{"formula": "gas-phase reaction MoCp2 + cyclo[NHSiH2NHSiH2] → MoH(cyclo[NSiH2NHSiH2])Cp2", "case": "second reactant: a molecular model of a silazane ring of two Si; surface modeled: silicon nitride", "xc": "r2SCAN-D4//ωB97X-D3(BJ)", "remark": "not checked against measurements; a structure keeps a stray imaginary mode", "heat of reaction ΔH at 298 K [kJ mol⁻¹]": -100.7}